Formula & Symmetry & Method & Bulk modulus [GPa] \\
\hline
V$_2$WRe & P4/mmm & DFT (r2SCAN) & 284 \\
ordered In$_{0.3}$Ga$_{0.2}$Al$_{0.5}$Sb$_{0.8}$As$_{0.2}$ & P1 & DFT (r2SCAN) & 55 \\